Calculated properties

When the aqueous equilibrium [Ni(H2O)6]²⁺ + C2H2N3⁻ ⇌ [Ni(C2H2N3)(H2O)5]⁺ + H2O (ligand, in any protonation state: 1,2,4-triazole) is calculated with ωB97M-V/SMD//B3LYP-D4 with 12 explicit outer waters (remark: this method missed its lab check; the method's mean absolute error on like measurements is 1.8 log units), the log10 of the binding constant at 25 °C is 8.5 and the standard Gibbs energy of reaction at 25 °C is -48.8 kJ/mol.